Computed values

Calculations on interstitial oxygen near the interfaces of SiO2 on the polar basal faces of 4H-SiC (3.1 Å into the amorphous SiO2 from interface 1, the Si face, (0001), of 4H-SiC against SiO2, bonded to 1 O + 1 Si at charge 0, bonded to 2 Si at charge -2) with HISS (remark: one site in one model; the same calculation in HSE06 missed its lab check) yield a transition level above valence band of 4H-SiC (0/-2) of 1.79 eV.